First-principles data

Crystal & Symmetry & Theory & Density of electronic states g(E) within roughly 0.4 eV on either side of the Fermi level [states/eV per atom] & Spin polarization near the Fermi level [%] & Maximum local spin moment [μB] \\
\hline
VPt3S8 & P2/m & DFT (PBE) & 0.338 & 61.76 & 1.214 \\